DFT results

We ran r²SCAN+rVV10 on SrTa2O6(001) on a CuInS2(110) substrate and found that its work of separation per unit area is 0.545 J m⁻², its minimum distance across the interface d_min is 2.20 Å and its potential step due to the interface dipole is -1.36 eV.
When BeS(100) on an OsSb2(101) substrate is calculated with r²SCAN+rVV10, the work of separation per unit area is 1.13 J m⁻², the minimum distance across the interface d_min is 2.31 Å and the potential step due to the interface dipole is 0.649 eV.
We ran r²SCAN+rVV10 on Bi(0001) on a MgGeP2(110) substrate and found that its minimum distance across the interface d_min is 2.89 Å and its potential step due to the interface dipole is -0.445 eV.
When Hf5VC3 (space group #12) is calculated with DFT-r2SCAN, the modulus of rigidity is 104 GPa and the Young's modulus is 262 GPa.
We ran r²SCAN+rVV10 with HSE06 band edges on Ba5Ta4O15(0001) on a ZnO(11-20) substrate and found that its valence band offset ΔEv (positive if lower in ZnO) is -0.605 eV and its conduction band offset ΔEc (positive if lower in ZnO) is 1.22 eV.
We ran r²SCAN+rVV10 on a film of Pb(001) on WC-terminated W2C(110) and found that its interface separation energy is 1.93 J m⁻², its wetting angle is 0 deg and its equilibrium interfacial distance d0 is 1.78 Å.
When the BaCu2S2(101) surface (space group #141) is calculated with DFT-r2SCAN, the surface energy is 0.5 J m⁻².
When WS2(0001) on a BeO(0001)A substrate is calculated with r²SCAN+rVV10 with HSE06 band edges, the valence band offset ΔEv (positive if lower in BeO) is 2.01 eV and the conduction band offset ΔEc (positive if lower in BeO) is -6.08 eV.
We ran r²SCAN+rVV10 with HSE06 band edges on a Nb3Si2(100)/LaCuO2(11-20) stack (remark: this method failed a lab check: a barrier's change between two metals on one substrate) and found that its Schottky barrier height for electrons is 0.844 eV and its Schottky barrier height for holes is 2.97 eV.
When SrTa4O11(10-12) on a Ge3N4(10-10) substrate is calculated with r²SCAN+rVV10, the work of separation per unit area is 2.11 J m⁻², the minimum distance across the interface d_min is 1.71 Å and the potential step due to the interface dipole is -0.107 eV.
We ran DFT-r2SCAN on the (101) surface of SrZnO2 (space group Pnma) and found that its surface energy is 0.9 J m⁻².
We ran r²SCAN+rVV10 on Ga7Te10(01-12) on a cubic CdS(110) substrate and found that its work of separation per unit area is 0.499 J m⁻², its minimum distance across the interface d_min is 2.34 Å and its potential step due to the interface dipole is 0.247 eV.
We ran r²SCAN+rVV10 on Ti6Ge5(010) on an Y2BiO2(001) substrate and found that its work of separation per unit area is 2.45 J m⁻², its minimum distance across the interface d_min is 3.06 Å and its work function difference (Ti6Ge5 minus Y2BiO2) is 0.737 eV.
When Li3N(10-10) on a hexagonal MoTe2(0001) substrate is calculated with r²SCAN+rVV10, the work of separation per unit area is 0.429 J m⁻², the minimum distance across the interface d_min is 2.86 Å and the potential step due to the interface dipole is -1.55 eV.
We ran r²SCAN+rVV10 with HSE06 band edges on the Zn(0001)/ML MoTe2 contact (remark: this method failed a lab check: a barrier's change between two contacts, against spectra) and found that its Schottky barrier height for electrons is 0.471 eV and its Schottky barrier height for holes is 0.905 eV.
When Ni3B(001) on a Cu2CdSiSe4(110) substrate is calculated with r²SCAN+rVV10, the minimum distance across the interface d_min is 2.12 Å and the potential step due to the interface dipole is 0.514 eV.